First-principles data

According to LAK on r2SCAN geometries, a Zn atom (bonded to 4 O; 3.01 Å from the defect) at interstitial H (charge -1; as H on metal; nearest metals In at 1.8 Å, In at 1.9 Å, Zn at 2.8 Å, Zn at 3.0 Å and Zn at 3.3 Å) in low-density non-crystalline InGaZnO4 (mass density 5.24 g/cm³) (remark: such values missed their lab check; a learned potential made the glass; usually not the lowest form at this charge; includes a lasting rearrangement of the glass) has a quadrupole coupling C_Q of ⁶⁷Zn of -43.8 MHz.